Computed values

- HfF4 (100), ligand transfer F* + Hacac → acac* + HF, which hands acac to a top Hf atom (originally bonded to 6 F), 1.52 nm² cell: r2SCAN+rVV10 oxygen-hafnium distance in the transition-state geometry, for the bond that forms 2.15 Å, hydrogen-fluorine distance in the transition-state geometry, for the bond that forms 1.25 Å, hydrogen-oxygen distance in the transition-state geometry, for the bond that breaks 1.13 Å, fluorine-hafnium distance in the transition-state geometry, for the bond that breaks 2.13 Å, lower bound on the barrier's imaginary frequency along the reaction coordinate at the transition state 560 cm-1